DFT results

Formula  Case  Method  Remark  Quadrupole coupling C_Q of ¹¹⁵In [MHz]  Field-gradient asymmetry η
a-InGaZnO4  In atom (bonded to 6 O; to 5 O without the defect; 3.39 Å from the defect) at interstitial H (charge +1; as a hydroxyl; nearest metals Ga at 2.4 Å, Zn at 2.5 Å, Zn at 2.7 Å, Zn at 2.8 Å and Ga at 2.9 Å)  r²SCAN  such values missed their lab check, which had only other elements; a learned potential made the glass; includes a lasting rearrangement of the glass  257  0.33